With DFT-PBEsol, we obtain for intergranular diffusion of Cu along the Σ5 (310)[001] symmetrical tilt boundary in fcc Rh (remark: the same calculation in r2SCAN missed its lab check) an Em(Cu_Rh–V_Rh) along [001] of 0.99 eV and an Em(Cu_Rh–V_Rh) along [1-30] of 1.01 eV.

With HSE06 (relaxed in HSE06), we obtain for F on O's site in amorphous In-Ga-Zn oxide (In:Ga:Zn = 1:1:2) (at an O site originally bonded to In at 2.04 Å, Zn at 2.07 Å, Zn at 2.10 Å, In at 2.17 Å) (remark: a learned potential made the glass; not checked against measurements; one site in one model; one of its charges may have a lower form) a transition level ε(+1/-1) measured down from the CBM of -0.30 eV.

Calculations on polar orthorhombic (Pca21) ZrO2 with Ca on 6.25% of the cation sites and Mo on 6.25% of the cation sites (stress-free, one quasi-random Zr28Ca2Mo2O64 cell, uniform polarization reversal with oxygen crossing the cation planes, through Pbcm) with DFT-r2SCAN (remark: the same calculation in r2SCAN+rVV10 missed its lab check; real films switch at far lower fields) yield a forward intrinsic coercive field (maximum-slope estimate from the switching path) of 14.4 MV/cm and an Ec,int from the path's maximum slope, backward direction of 13.6 MV/cm.

Calculations on C on Si's site next to Ge on Si's site in β-Si3N4 [P63/m] (in its lowest form at each charge) with DFT-HSE06 (remark: not checked against measurements) yield a relaxation volume of the defect with charge -2, electron chemical potential at the VBM of 2.5 Å³, a relaxation volume at charge -2, Fermi level at the bottom of the conduction band of -2.0 Å³, a slope of defect formation energy vs. (001) biaxial tensile strain, charge state -2, Fermi level at VBM of 31 meV/%, a strain derivative of the defect formation energy for uniaxial stress along [100] (tensile strain positive), charge state -2, EF at the VBM, minimum over defect orientations of -8 meV/% and a maximum strain derivative of the defect formation energy over orientations, uniaxial tension along [100], charge state -2, Fermi level at the VBM of 41 meV/%.

Calculations on the In_2 cluster on H-terminated 4H-SiC(0001) (one H per top-layer Si atom) (lowest-energy flat-lying configuration) with r²SCAN+rVV10 yield a d_min(In-In) in the cluster of 3.01 Å, a shortest adsorbate–H(surface) distance of 2.37 Å, a Bader net charge on the supported cluster (positive = electron-deficient) of 0.11 e, a total Hirshfeld spin moment of the cluster of 1.8 μ_B and a binding energy of the cluster to the surface, relative to the free cluster in the same frozen geometry (positive if bound) of 0.52 eV.

Calculations on the B_Mg–Sc_Mg complex in rock-salt MgO (charge 0, atom: Sc with 6 O at 2.02 to 2.48 Å, part of the defect) with r²SCAN ΔSCF (remark: such values missed their lab check, which had only other elements) yield a Sc 2p XPS chemical shift vs. Sc on the Mg site (q = +1) of -1.98 eV, an initial-state contribution to the Sc 2p core-level shift relative to substitutional Sc on the Mg site in charge state +1 of -1.24 eV and a final-state screening term in ΔEB(Sc 2p) relative to Sc_Mg(q = +1) of -0.74 eV.

Calculations on atomic Ti adsorbed on Al-terminated Al3Ti(110) precovered with 10.7 C per nm² (1.4 nm² cell) with rev-vdW-DF2 (remark: the surface itself rearranges; the layer has a lower arrangement that the search missed; may include a further rebuilding of the surface) yield a d_min(Ti–Al), adsorbate Ti to surface Al of 2.60 Å and a d_min(Ti_ads-Ti_surf) of 2.85 Å.

Calculations on the aqueous-phase TS2 for Si-O bond dissociation of the organosilicate low-k dielectric cluster Si(CH3)2(OH)-OSi(OH)3 by H2PO4⁻ (3 further explicit waters, etchant at 1 mol/L, associative path; at this point: H transfer) with ωB97M-V/SMD//B3LYP-D4 yield a Wiberg bond index of the Si–O bond to the leaving group of 0.48, an IAO partial charge of the central Si of 1.64 e and a net atomic charge of the leaving O from IAO population analysis of -1.03 e.

With TASK, we obtain for an O vacancy with added H near the Al2O3/Ge(001) interface (0.4 Å into the amorphous Al2O3 from interface 1, the upper (001) face of germanium against Al2O3) (remark: one site in one model; a metastable level in HSE06; includes a wider rearrangement of the stack; its rebonding leaves an atom further out short of a bond; the same calculation in HSE06 missed its lab check) a 0/-1 trap level above the germanium valence band edge of 0.05 eV.

Calculations on an ordered monolayer of the alkyne C6H10 (R-C≡CH → RCC* + ½ H2, R = butyl) on pristine RuAl(110) with optB88-vdW on rev-vdW-DF2 geometries (remark: not checked against measurements; r2SCAN+rVV10's magnetism here may be an artefact; a small difference, which magnifies errors) yield a grafting energy per additional molecule between grafting densities of 3.19 and 3.99 nm⁻² (negative = favourable) of -3.0 eV and a grafting energy per additional molecule between grafting densities of 3.99 and 5.32 nm⁻² (negative = favourable) of -1.8 eV.

With rev-vdW-DF2, we obtain for the reaction Ru(CH2CHCH2)2(cod)* → Ru(CH2CHCH2)(CH2CCH2)(cod)* + H* on Ru(0001) precovered with 10.1 H per nm² (1.59 nm² cell, cod: 1,5-cyclooctadiene) (remark: the search may have missed a lower arrangement of the layer) a length of the breaking C-H bond in the transition state of 1.67 Å, a ν‡ (magnitude of the imaginary frequency, fixed slab) of 872 1/cm, a Q_ads^TS (Bader, net) of -0.35 e and an E_ZPE(TS) − E_ZPE(IS) of -0.23 eV.

With r²SCAN + T-matrix and Boltzmann transport, we obtain for the point defect N_Sb in AlSb [F-43m] (q = -1, 1 unpaired spin, defect density 1e20 cm⁻³, without phonon-carrier scattering) (remark: this method missed its lab check on dopants that give free carriers; the defect's scattering is probably a little low; leaves out scattering by the defect's spin or reorientation) a κL (300 K, defect IFC perturbation only) of 27.4 W m⁻¹ K⁻¹.

Calculations on the point defect Pt_i in ordered Ga0.5Al0.5Sb [P-4m2] (atomically ordered alloy, each species in equilibrium with its pure elemental phase) with rev-vdW-DF2 with HSE06 band edges (remark: a lower state may be missing; not checked against measurements) yield a formation energy with the Fermi level at midgap of 0.85 eV and a favoured charge state with the Fermi energy at the middle of the band gap of 0.00 e.

Calculations on the point defect Sb_Ga in wurtzite GaN [P6_3mc] (defect charge of +2) with PBEsol (partly with r²SCAN force constants) + T-matrix (remark: not checked against measurements; the defect's scattering is probably a little low; a charged defect's resonance can depend on the cell's size) yield a lowest phonon scattering resonance frequency (sharp or broad) from phase-shift analysis of 4.0 THz.

With harmonic transition-state theory on r²SCAN+rVV10//rev-vdW-DF2, we obtain for F loss from TiF4* to form TiF3* and F* on the Si-terminated (111) facet of C54-type TiSi2 already bearing 10.3 Cl adatoms per nm² (surface cell area 1.36 nm²) (remark: the same calculation in rev-vdW-DF2 missed its lab check on clean surfaces' barriers; the surface itself rearranges; the layer rearranges into a lower form than its reference; counts from the reactant's rearranged layer; the top may be too high, as its layer is in a higher form than the reactant's; may include a further rebuilding of the surface; a lower path, on which other bonds change too, may exist; only an estimate, as no saddle converged; may be too fast, as any rise to the separated fragments isn't counted) a log₁₀ of the forward rate constant kf (s⁻¹) at 200 °C of -15.7, a log₁₀ of the forward rate constant kf (s⁻¹) at 300 °C of -11.0 and a log₁₀ of the forward rate constant kf (s⁻¹) at 400 °C of -7.8.

With PBEsol on HSE06 geometries, we obtain for the Al_Ti–F_O complex in rutile (TiO2) (charge +1, spin 1/2, about C1 symmetry, nucleus: Al with 5 O at 1.85 to 1.94 Å and 1 F at 1.92 Å, part of the defect, 1.94 Å from the atom with the most spin) (remark: the isotropic part lacks core polarization) an a_iso(²⁷Al) of -16.1 MHz and a ²⁷Al anisotropic hyperfine constant b (A∥ = a + 2b) of 0.69 MHz.

Calculations on the mean spectrum of 8 random O atoms in amorphous In-Ga-Zn oxide (In:Ga:Zn = 1:3:2) (defect-free, quenched sample 5, 1 eV broadening, energy scale calibrated to ZnO's measured peak) with r²SCAN with half a core hole (remark: not checked against measurements; a learned potential made the glass) yield an O K-edge σ_abs at peak 1 of 2 of 1.01 Mb and a peak absorption cross section at the oxygen K edge (2nd peak out of 2) of 1.07 Mb.

Calculations on the reaction of SnClI with HI to form SnI2 and HCl in the gas phase with ωB97M-V//ωB97X-D3(BJ) (remark: this method missed its lab check on activation energies) yield an enthalpic barrier at 298 K from infinitely separated reactants along the singlet reaction path of -5.3 kJ mol⁻¹.

Calculations on an N atom (bonded to 1 H at 1.01 Å and 2 Si at 1.68 to 1.72 Å; 3.2 Å from the defect's centre; 5.0 Å into the amorphous Si3N4 from the other interface) at an N vacancy (charge +1; 4.2 Å into the amorphous Si3N4 from the interface) in a stack of Si(111) with an overlayer of Si3N4 with PBEsol ΔSCF on HSE06 geometries (remark: atoms' shifts narrowly missed their lab check; one small model of the interface; atoms move off their sites) yield a N 1s chemical shift from the average binding energy in the bulk-like region of the amorphous Si3N4 in the absence of the defect of 0.41 eV, a ΔE_init(N 1s) relative to the mean binding energy inside defect-free a-Si3N4 of 0.17 eV and a N 1s CLS, screening part (ref. mean line inside defect-free a-Si3N4) of 0.24 eV.

Calculations on the reaction O-Ti(C5H5)(NMe2)2* + O3 → O-Ti(NMe2)2(C5H5O3)* (oxidant's insertion; following O-H* + TiCp(NMe2)3 → O-Ti(C5H5)(NMe2)2* + HNMe2; the grafted Ti is bonded to one O of the surface) on α-cristobalite SiO2(101) with 4.9 Q3 silanols (single Si-OH) per nm² (1.63 nm² surface cell) with HSE06-D3(BJ)//r²SCAN+rVV10 (remark: not checked against measurements; a higher saddle may lie on the way; an electron probably moves on adsorption; one determinant describes ozone poorly; the surface has already gained unpaired spins) yield an Ea from the adsorbed state of 1.08 eV.

With HSE06 on r²SCAN geometries, we obtain for a Ga atom (bonded to 4 O; 3.60 Å from the defect) at an O vacancy (charge +2; the missing O was bonded to 1 In and 2 Ga; nearest metals Ga at 2.1 Å, Ga at 2.4 Å, In at 2.5 Å, Ga at 3.6 Å and Ga at 3.6 Å) in indium gallium oxide (amorphous, 1 In per 5 Ga) (remark: such values missed their lab check; a learned potential made the glass; includes a lasting rearrangement of the glass) a ⁷¹Ga QCC (C_Q) of -21.7 MHz.

Calculations on a polar-face SiO2/4H-SiC structure with one Si atom near the interface replaced by C (1.4 Å from the SiO2/4H-SiC(000-1) C-face interface (interface 2), on the 4H-SiC side) with HISS (remark: one site in one model; a metastable level in HSE06; the same calculation in HSE06 missed its lab check) yield a position of the +1/0 charge transition level relative to the valence-band maximum of 4H-SiC of 0.20 eV.

With HSE06 on r²SCAN+rVV10 geometries, we obtain for CdI2-type ZnBr2 on ZrS2 in antiparallel AbC BaC stacking (site order bottom to top, uppercase = anion, coherently strained layers) (remark: not checked against measurements) a zone-center VBM energy with the top-side vacuum level set to zero of -7.100 eV, a projected weight of the highest-energy valence band state on layer 1 from the bottom of 100 %, a projected weight of the highest-energy valence band state on layer 2 from the bottom of 0.00 %, a M-point conduction-band minimum (CBM) measured from the upper-surface vacuum level of -5.023 eV, a CBM weight on layer 1 from the bottom of 100 % and a CBM weight on layer 2 from the bottom of 0.00 %.

With HISS, we obtain for the point defect Tc_Ge in rutile GeO2 [P4_2/mnm] (spin-polarized, total moment 1 μB at charge state +2 and 2 μB at charge state +1) (remark: such values missed their lab check) an emission linewidth at 0 K for electron capture by the +2 charge state of 0.58 eV.

With B3LYP-D4/C-PCM, we obtain for the third intermediate in the aqueous cleavage of the Si-N bond of Si(NH2)2(OH)-NHSiH3 (a cluster model of silicon nitride) by acid hydrolysis with H3O⁺ (2 further explicit waters, etchant at 1 mol/L, associative path; at this point: adduct) a distance between the central Si and the leaving N of 1.765 Å.

With DFT-HSE06, we obtain for Ga on Al's site next to a vacancy of Al in alpha-Al2O3 [R-3c] (charge 0, spin 3/2, about C1 symmetry, nucleus: O with 2 Al at 1.87 to 1.93 Å and 1 Ga at 2.03 Å, with the most spin) (remark: a state with opposed spins is lower; the ground state is unsure) a ¹⁷O isotropic hyperfine coupling constant of -16.0 MHz, a uniaxial hyperfine constant b of the oxygen-17 nucleus (A∥ = a + 2b) of -40.5 MHz, a ¹⁷O CQ of -13.2 MHz, an EFG asymmetry parameter η of 0.21, an atomic spin population (Voronoi partitioning) of 0.786 electrons and an integrated s spin density inside the atomic PAW sphere of 0.012 electrons.

Calculations on a stack of two MoSSe monolayers with opposing dipoles (Se-Mo-S/S-Mo-Se) in the AbA BcB arrangement (εxx = εyy = +2%, atomic planes listed from the bottom, A/B/C for anions and a/b/c for cations) with r²SCAN+rVV10 (remark: not checked against measurements) yield an interlayer distance between facing atomic planes of 3.040 Å, a change in electrostatic potential from the bottom vacuum to the top vacuum of -70.0 mV, a wavenumber of the rigid-layer shear mode of 19.4 1/cm, a layer-breathing phonon frequency with the layers treated as rigid of 32.9 1/cm, a ΔEVB at K (two highest valence bands) of 72 meV and a ΔV (electrostatic potential averaged over atomic sites, top layer − bottom layer) of -69.0 mV.

Calculations on a gain peak (mostly the symmetric C-H stretch of CH3 bonded to C) in the infrared difference spectrum (after less before, reacting groups only, field normal to the surface, 20 cm-1 line width) of the step Pt(MeCp)Me3 → Pt(MeCp)Me2* + Me* on pristine Mo(110) (cell area 1.1 nm²) with r²SCAN+rVV10 (remark: not checked against measurements; other bonds also changed, which the equation doesn't show; the product may have lower forms) yield an IR intensity gain per cell, expressed as a single line of equal peak height of 20 km/mol.

With a mean-field microkinetic model on RPBE//rev-vdW-DF2 (worse than guessing on published processes), we obtain for thermal ALD of Cu on Cu(111) from [Cu(iPr-amd)]2, then O2, then NH3 (doses: 10 Pa for 2 s then 100 Pa for 10 s then 100 Pa for 10 s, with 5 s purges, iPr-amd: N,N'-diisopropylacetamidinate) (remark: this model missed its lab check; the precursor already loosens a ligand as it lands; the model has no sink for the precursor's carbon, so any that stays limits growth; saturation is unsure, as dense layers rebuild the surface; no growth of Cu, with solid C favoured; that may be false, as this functional puts deposition too far uphill) a net Cu deposition per ALD cycle at 400 °C of 0.00 atoms/nm².

Calculations on a free-standing (101) film of 6 cation layers cut from tetragonal (P42/nmc) ZrO2 (indexed on a 3.6 × 3.6 × 5.2 Å cell, bare, doped with 1 La for Zr and 1 F for O per 45 Å² cell, dopants in the outermost cation layer) with LDA on r²SCAN+rVV10 geometries (remark: the same calculation in r2SCAN+rVV10 missed its lab check) yield a dopant segregation energy (mid-film reference, negative when segregation is favored) of -2.130 eV per La.

Calculations on adsorbed Si2H6 on Ir(211) with preadsorbed F at 12.8 atoms/nm² (surface cell area 1.09 nm²) with rev-vdW-DF2 (remark: the layer rearranges into a higher form than its reference, and a lower one may exist; a pose with a barely broken bond is lower; an adsorbed state may be short-lived; it may split as it lands) yield a Bader net charge Q_ads of 0.72 e, a change in surface work function after adsorption of -1.01 eV and a harmonic ν_max of the adsorbate of 2245 1/cm.

Calculations on the N_O–Zn_Sn complex in cassiterite (SnO2) (spin-1/2 center with charge +2 and roughly C1 symmetry) with PBEsol on HSE06 geometries yield a total spin population on the N atoms of 0.54 electrons, a total spin population on the O atoms of 0.38 electrons, a total spin population on the Sn atoms of 0.04 electrons and a total spin population on the Zn atoms of 0.04 electrons.